First-principles data

r2SCAN run on Sc₂HfNi₃ intermetallic [Cmmm, No. 65] finished: bulk modulus = 124 GPa
r2SCAN run on yttrium platinum selenide (Y₇Pt₂Se₂) [Imm2, No. 44] finished: bulk modulus = 69 GPa
r2SCAN run on half-Heusler ErPtBi finished: bulk modulus = 102 GPa
r2SCAN run on Nb₅VRh₂ intermetallic [P-4m2, No. 115] finished: bulk modulus = 209 GPa
r2SCAN run on NbIrAl2 [P4/mmm] finished: bulk modulus = 190 GPa
r²SCAN+rVV10 run on La₄Sb₃Te [I4/mmm, No. 139] finished: bulk modulus = 59 GPa
r2SCAN run on YPO [Pnma] finished: bulk modulus = 133 GPa
r²SCAN+rVV10 run on ordered LaSe₁.₇₅S₀.₂₅ [P1, No. 1] finished: bulk modulus = 70 GPa